According to r2SCAN+rVV10, the reaction O-H* + SiH3(NMe2) → O-SiH3* + HNMe2 (first ligand exchange) on α-cristobalite SiO2(101) with a single-silanol surface concentration of 4.9 × 10¹⁴ cm⁻² (1.63 nm² cell) has a top of the slab's occupied states referenced to vacuum before the step of -8.31 eV, a vacuum-referenced LUMO level of the slab prior to the reaction of -1.59 eV and an outward dipole moment of the cell at the transition state relative to the unreacted surface of 0.67 e Å.
At the HSE06//r2SCAN+rVV10 level, Cl/Si(100), coverage 13.5 Cl nm⁻², adsorbed on the clean p(2×2) buckled-dimer reconstruction (1.18 nm² cell) (remark: a rebuilt layer, which a real surface needn't reach; r2SCAN+rVV10 missed its lab check on level shifts) shows an E_v of the slab relative to E_vac of -6.69 eV and a LUMO level of the slab relative to vacuum of -4.67 eV.